With r2SCAN, we obtain for Al3InGe4O14 (R-3m) a CBM effective mass of 0.29 m₀. With PBEsol, we obtain for CaPtH4 (Immm, #71) a CBM effective mass of 0.22 m₀. Calculations on SnGe4Si (Cm, #8) with r2SCAN+D3(BJ) (remark: doubtful) yield a CBM effective mass of 0.13 m₀. With rev-vdW-DF2, we obtain for IrI3 (C2/m) (remark: doubtful) a CBM effective mass of 0.77 m₀. Calculations on AgZnGaTe3 (P1, #1) with r2SCAN yield a CBM effective mass of 0.08 m₀. Calculations on ordered Mg0.5Zn0.5Ge0.5Si0.5O3 (Cc, #9) with revTPSS yield a CBM effective mass of 0.37 m₀. Calculations on NbSe2IBr (P-1, #2) with HSE12s yield a CBM effective mass of 1.23 m₀. With PBEsol, we obtain for SrCO3 (R32, #155) a CBM effective mass of 0.68 m₀.